When the initial uptake of bis(ethylbenzene)molybdenum after the inhibitor acetic acid (100 Pa; a full layer wherever it stays) on bare Mo(110) versus amorphous Si3N4 with surface densities of 4.3 nm⁻² NH2 and 4.3 nm⁻² NH (10 Pa precursor partial pressure) is calculated with transition-state theory on optB88-vdW//r2SCAN+rVV10 (no better than guessing on published processes) (remark: r2SCAN+rVV10 missed its lab check on sticking probabilities; first steps on ideal surfaces, not a film's selectivity; one patch of a glass that a learned potential made; the limits are for a further step that takes 1 s or no time; the slab has a lower form; this approach missed its lab check on selectivity; uptake on Si3N4 is rough), the lower estimate of log10 of the relative uptake rate, Mo(110) vs. Si3N4, at T = 150 °C is 2.5 and the orders of magnitude by which uptake on Mo(110) is faster than on Si3N4 at 150 °C, upper limit is 21.9.